First-principles data

Fr2GaCl5 (I4mm); r2SCAN+rVV10; mean Bader basin volume (Fr): 41.6 Å³; mean Bader basin volume (Ga): 10.3 Å³; mean Bader basin volume (Cl): 32.5 Å³